monoclinic MoO2(010)/BaHfN2(001) interface by r²SCAN+rVV10 (remark: this method failed a lab check: work of separation) => work of separation 0.869 J/m²
P63mc ZnO(11-20) on Cm InGa3N4(010) [wurtzite (11-20)] by r²SCAN+rVV10 => work of separation 3.18 J/m², shortest distance across 1.94 Å, interface dipole 0.0629 eV